| Crystal | Symmetry | Case | Theory | Remark | ΔE_f [eV per atom] | experiment |
|---|---|---|---|---|---|---|
| tetragonal AgPb | P4/mmm | (3,3) superlattice | GGA-PBEsol | - | 0.0 | - |
| monoclinic MoW3 | P2/m | - | PW91 | - | 0.0 | - |
| BiGe2SbSe5 | - | atomically thin sheet | PET-MAD-S 1.6 (machine-learned potential) | doubtful: it includes the strain energy of another functional's geometry | -0.2 | - |
| SnGe | R-3m | - | r²SCAN | - | 0.1 | - |
| tetragonal AlAsTe2Zr2 | P-4m2 | - | PET-OMat-S (machine-learned potential) | doubtful: it relaxed to a cell whose proportions differ from the given one's by over 8% | -0.8 | - |
| orthorhombic CN2NbTaV | Amm2 | (1,1) superlattice | GGA-PBEsol | - | -0.9 | - |
| hexagonal Ni2SeTe | P-6m2 | - | RPBE | doubtful: it includes the strain energy of another functional's geometry | -0.1 | - |
| tetragonal AlGaLa2O6 | P4/mmm | (1,1) superlattice | PBE+D3(BJ) | doubtful: it includes the strain energy of another functional's geometry | -3.0 | - |
| monoclinic AlS4V | P2/m | - | LDA | doubtful: it includes the strain energy of another functional's geometry | -0.9 | - |
| cuprite-type silver(I) oxide | - | - | MACE-MPA-0+D3(BJ) (machine-learned potential) | - | -0.1 | formation enthalpy = -31.05 kJ/mol, or -0.1073 eV/atom (298.15 K) |
| trigonal S2SeTeZr2 | P3m1 | - | optB88-vdW | doubtful: it includes the strain energy of another functional's geometry | -1.5 | - |
| tetragonal Br6CsRbSn2 | P4/mmm | (2,2) superlattice | LDA | - | -1.4 | - |